Calculated properties

According to LAK, a two-dimensional (2D) nanosheet of Sc2SeTeS (remark: doubtful: it includes the strain energy of another functional's geometry) has an energy of mixing from Sc2SeTe2 and Sc2SeS2 as such sheets of 46.66 meV/atom.